Computed values

B3LYP-D4/C-PCM with no outer waters predicts that aqueous [Ti(HCO3)(OH)3(H2O)2] (distorted octahedral, singlet, ligand bound by 1 O, protonated at O; ligand, in any protonation state: carbonate) has a d(Ti–O_ligand) of 2.085 Å, a min. bond length (Ti-OH) of 1.805 Å, a maximum Ti–OH bond distance of 1.843 Å, a shortest Ti–O(water) distance of 2.237 Å and a largest Ti–Ow bond distance of 2.246 Å. r2SCAN meta-GGA gives an O atom (bonded to 2 In and 1 Ga; 3.14 Å from the defect) at interstitial H (charge +1; as a hydroxyl; nearest metals Ga at 2.6 Å, In at 2.6 Å, In at 2.6 Å, In at 3.0 Å and Zn at 3.2 Å) in amorphous In-Ga-Zn oxide (In:Ga:Zn = 3:1:1) (remark: such values missed their lab check; a learned potential made the glass) a ¹⁷O QCC (C_Q) of 5.14 MHz and an EFG tensor asymmetry of 0.89. PBE0-D3(BJ)/SMD//B3LYP-D4 with no outer waters gives the complex formation equilibrium NH2OH + [Zn(H2O)6]²⁺ ⇌ [Zn(NH2OH)(H2O)5]²⁺ + H2O in aqueous medium (ligand, in any protonation state: hydroxylamine) (remark: the same calculation in ωB97M-V/SMD missed its lab check; the method's mean absolute error on like measurements is 8.8 log units; a structure keeps a stray imaginary mode) a log K for binding at 25 °C of 1.8. transition-state theory on RPBE with PBEsol's prefactor gives a lone Ir adatom on an Mn-doped Ir(111) surface (1/4 of top-layer sites substituted) (remark: not checked against measurements; the added element's arrangement is assumed) a hop frequency per pathway in the easiest direction at 25 °C of 10000 s⁻¹, a hop frequency per pathway in the easiest direction at 100 °C of 500000 s⁻¹, a hop frequency per pathway in the easiest direction at 250 °C of 4.1e+07 s⁻¹ and a hop frequency per pathway in the easiest direction at 400 °C of 4.7e+08 s⁻¹. scalar-relativistic Hartree-Fock predicts that a free pair of neutral niobium and indium atoms (lowest electronic state found, head-on collision, vs. center-of-mass energy) (remark: not checked against measurements) has a r_min(E = 1 eV) of 2.304 Å, a r_min(E = 3 eV) of 2.120 Å, a r_min(E = 10 eV) of 1.836 Å, a r_min(E = 30 eV) of 1.539 Å, a r_min(E = 100 eV) of 1.210 Å and a r_min(E = 300 eV) of 0.940 Å. rev-vdW-DF2 predicts that CH3CH(CH2)O adsorbed on Si/Ti-terminated C54-TiSi2(131) (axes a < b < c) (remark: this method missed its lab check) has a formation energy taking CH4(g), H2O(g) and H2(g) as reference states of 0.56 eV. RPBE on r2SCAN geometries predicts that Al on Ir's site in IrO2 (P42/mnm) (remark: not checked against measurements) has a dissolution energy of Al with elemental bulk Al and Ir as reference states of -5.40 eV. DD-PBE0 on HSE06 geometries predicts that F_i-H_i in monoclinic HfO2 (P2_1/c) (charge -1, spin 1/2, about C1 symmetry, nucleus: Hf with 7 O at 2.04 to 2.25 Å, 3.52 Å from the atom with the most spin) (remark: this charge is never the stable one) has a spin-up minus spin-down electron count in the atom's Voronoi cell of 0.013 electrons. rev-vdW-DF2 predicts that chain-C6 adsorbed on Si-terminated IrSi(011) (axes b < a < c) (chain-C6: a chain of bare carbon atoms) (remark: this method missed its lab check) has a formation energy referenced to gas-phase CH4 and H2 of 11.98 eV. CCSD(T)//ωB97X-D3(BJ) predicts that the gas-phase dissociative ionization e⁻ + TiF(NH3) → TiF⁺ + NH3 + 2 e⁻ (remark: not checked against measurements; a ground state's spin is unsure) has a 0 K thermochemical threshold energy of 7.87 eV. r2SCAN meta-GGA gives Pt_Si-O_i in Si (Cs geometry, charge q = 0) a mean O–Si distance over 2 neighbors of the defect O atom in a 64-site cell with one k-point of 1.626 Å and a net integrated spin magnetization of 0 Bohr magnetons. rev-vdW-DF2 on r2SCAN+rVV10 geometries predicts that one Ti atom on free-standing pristine monolayer 1H-WSe2, at 6% biaxial tension (remark: the same calculation in r2SCAN+rVV10 missed its lab check) has a binding energy at the most stable site, relative to the free atom (positive = bound) of 4.86 eV. harmonic transition-state theory on rev-vdW-DF2 gives CH2OH* → HCHO* + H* on the Al-terminated Al3Ti(110) surface (remark: this method missed its lab check on barriers) a log10(kf/s⁻¹) at 200 °C of 7.8, a log10(kf/s⁻¹) at 300 °C of 8.7, a log10(kf/s⁻¹) at 400 °C of 9.2 and a log10 of the reverse rate constant in s⁻¹ at 300 °C, per site at unit coverages of 4.9. HSE06-D3//r2SCAN+rVV10 gives SiCl4/fluorinated w-ZnO(10-10) (11.9 F nm⁻²) (coverage 0.75 per nm², reacted: split into SiCl3 (on O) and Cl (on Zn), 1 Si-Cl bond opened) (remark: not checked against measurements; the surface is metastable, as it has a lower form; other products may be lower) a reactive chemisorption energy, gas-phase reference (negative = exothermic) of -1.48 eV. r2SCAN meta-GGA gives MgO (Fm-3m) (under (111)[-1-12] shear, all other stress components relaxed) (remark: past the first instability in r2SCAN) a deformation energy (17.5% strain in shear) of 88.7 meV atom⁻¹, a deformation energy (21% strain in shear) of 119.9 meV atom⁻¹, a deformation energy (24.5% strain in shear) of 152.5 meV atom⁻¹, a deformation energy (28% strain in shear) of 185.4 meV atom⁻¹, a deformation energy (31.5% strain in shear) of 217.7 meV atom⁻¹ and a deformation energy (35% strain in shear) of 248.6 meV atom⁻¹. rev-vdW-DF2 predicts that the reaction AlCl3* + CuI* → AlCl3I* + Cu* on Al-terminated θ-CuAl2(001) (remark: this method puts whole depositions too far uphill; the surface itself rearranges) has a ΔEr (each adsorbed species calculated separately) of 0.39 eV.